AlGaNP (space group Pc) ((2,2) superlattice) was studied in PBE, where its average Ga nearest-neighbor distance equals 2.062 Å and its average Al nearest-neighbor distance equals 1.961 Å.
Within PBEsol, InGaNAs (space group Pm) ((1,1) superlattice) is found to have an average Ga nearest-neighbor distance of 2.000 Å and an average In nearest-neighbor distance of 2.221 Å.